formula, symmetry, functional, volume [A^3/atom]
MgSnAsP, Cc, r2SCAN, 26.3